{"compound": "thermal ALD of ZrSi2 on Si-terminated ZrSi2(021) (axes c < a < b) from Zr(N(CH3)2)4, then SiCl4, then H2", "system": "doses: 10 Pa for 2 s then 100 Pa for 10 s then 100 Pa for 10 s, with 5 s purges", "method": "a mean-field microkinetic model on optB88-vdW//rev-vdW-DF2 (worse than guessing on published processes)", "remark": "this model missed its lab check; growth from the precursor alone may be false; the model has no sink for the precursor's carbon, so any that stays limits growth; no growth of ZrSi2, with solid ZrN favoured; that may be false, as this functional puts deposition too far uphill", "net Si atom uptake per ALD cycle at 100 °C [atoms/nm²]": 0.00, "net Zr atom uptake per ALD cycle at 100 °C [atoms/nm²]": 0.00}
{"compound": "Ti(N(CH₃)₂)4/Si₃H₈ thermal ALD of Ti₅Si₃ on Si/Ti-terminated Ti₅Si₃(0001)", "system": "doses: 10 Pa for 2 s then 100 Pa for 10 s, with 5 s purges", "method": "a mean-field microkinetic model on RPBE//rev-vdW-DF2 (worse than guessing on published processes)", "remark": "this model missed its lab check; the model has no sink for the precursor's carbon, so any that stays limits growth; no growth of Ti5Si3; that may be false, as this functional puts deposition too far uphill", "net Si atom uptake per ALD cycle at 400 °C [atoms/nm²]": 0.00, "net Ti atom uptake per ALD cycle at 400 °C [atoms/nm²]": 0.00}
{"compound": "Co(acac)2/SiH₂I₂ thermal ALD process for CoSi₂ on Si-terminated CoSi₂(111)", "system": "doses: 10 Pa for 2 s then 100 Pa for 10 s, with 5 s purges, acac: acetylacetonate", "method": "a mean-field microkinetic model on rev-vdW-DF2 (worse than guessing on published processes)", "remark": "this model missed its lab check; growth from the precursor alone may be false; the model has no sink for the precursor's carbon, so any that stays limits growth; saturation is unsure, as dense layers rebuild the surface; no growth of CoSi2, with solid SiO2 favoured; that may be false, as this functional puts deposition too far uphill", "net Si atom uptake per ALD cycle at 400 °C [atoms/nm²]": 0.028}